r2SCAN+rVV10 run on α-cristobalite SiO2(101) with 4.9 single silanols per nm², reaction O-SiH2(NEt2)* + H2O + H2O → O-SiH2(OH)* + HNEt2 + H2O (co-reactant's ligand exchange; following O-H* + SiH2(NEt2)2 → O-SiH2(NEt2)* + HNEt2; the grafted Si is bonded to one O of the surface), 1.63 nm² cell (remark: not checked against measurements) finished: E_coads of both molecules before reaction, negative = bound = -1.14 eV, reaction energy ΔE, separated reactants → separated products = -0.44 eV, reaction energy at the most stable site found, from separated reactants to separated products = -0.49 eV, reaction energy from separated reactants to adsorbed products, before desorption = -1.21 eV, overall ΔE for desorbing the two volatile by-products = 0.77 eV